1. ordered HfVSi0.25Ge0.75 [Amm2, #38]: PBEsol (remark: doubtful: it relaxed to a cell whose proportions differ from the given one's by over 8%) density of states within about 0.4 eV of the Fermi level 0.572 states/eV per atom, energy of mixing from HfVGe and HfVSi in the I4/mmm structure -0.781 meV/atom
2. YCo2Ga2 [I4/mmm], (100) surface, 4.0 Å film: r2SCAN (remark: doubtful) surface energy 1.51 J/m²
3. Sn3V2Se10 [C2/m, #12]: HSE12s largest spin moment on one atom 1.883 μB
4. Mo5Ti2Ta2 [Fmm2, #42]: SCAN+rVV10 (remark: doubtful: it includes the strain energy of another functional's geometry) formation energy -0.12 eV per atom